{"compound": "orthorhombic Pd3Ag5 intermetallic", "space_group": "Cmmm", "system": "(221) facet", "method": "RPBE", "O adsorption energy (RPBE) [eV]": 1.83}
{"compound": "monoclinic CdCu2GeTe2Se2", "space_group": "C2", "method": "HSE06 hybrid DFT", "total magnetic moment per atom [μB per atom]": 0.00}
{"compound": "cubic perovskite PaRbO3", "method": "r2SCAN+rVV10", "formation energy from the elements [eV/atom]": -3.40}
{"compound": "orthorhombic Sc2TiPt3 intermetallic", "space_group": "Immm", "system": "(001) facet", "method": "DFT (PBEsol)", "surface formation energy [J/m²]": 1.31}